Simulation summary

* reaction 3 MoO2I2(g) + SiH(CH3)3(g) → Mo(s) + 2 MoOI3(g) + SiO(g) + 3 CO(g) + 5 H2(g): r2SCAN+rVV10//rev-vdW-DF2 (remark: this method missed its lab check, putting depositions too far uphill) electronic reaction energy 9.81 eV, reaction free energy with each gas at 1 bar (200 °C) 4.30 eV, reaction free energy with each gas at 1 bar (300 °C) 3.36 eV, reaction free energy with each gas at 1 bar (400 °C) 2.41 eV